First-principles data

- CHC-covered Si-terminated C49-TiSi₂(021) surface (cell axes a < c < b), slab area 1.36 × 10⁻¹⁴ cm² per cell: rev-vdW-DF2 (remark: not checked against measurements; the surface itself rearranges) mean reaction energy per adsorbate for forming the adlayer from CH₄(g) and H₂(g), at 15.5 nm⁻² 3.68 eV